Within r2SCAN+rVV10, Cs4KI5 in I4/mmm, no. 139 is found to have an electrons per atom (filled shells, Cs 5p) of 6.0, a band centre from the valence band top (filled shells, Cs 5p) of -6.85 eV, an electrons per atom (filled shells, K 3p) of 6.0, a band centre from the valence band top (filled shells, K 3p) of -12.51 eV, an electrons per atom (filled shells, I 5p) of 5.8 and a band centre from the valence band top (filled shells, I 5p) of -0.40 eV.
GaHfMoO6 in P4_2nm, no. 102 was studied in r2SCAN+U, where its electrons per atom (filled shells, Ga 4s) equals 0.5, its band centre from the valence band top (filled shells, Ga 4s) equals -6.43 eV, its electrons per atom (filled shells, Ga 4p) equals 0.7, its band centre from the valence band top (filled shells, Ga 4p) equals -4.65 eV, its electrons per atom (filled shells, Hf 5d) equals 1.6 and its band centre from the valence band top (filled shells, Hf 5d) equals -4.00 eV.